## Cd2HgZnS4 in P3m1, -0.8% biaxial strain in the (0001) plane
Stillinger-Weber (force field) results
volume: 23.3 Å³/atom

## Cs₂AgCrF₆ in P-3m1
PBE+U results
net magnetic moment: 0.30 μB/atom